Calculated properties

| compound | space group | system | theory | calculated minimum vertical band gap [eV] |
|---|---|---|---|---|
| C10F8 | P21/c | at 1 GPa | TM | 3.080 |
| CuMgRbTe<sub>2</sub> | I-4m2 | - | OFR2 | 1.926 |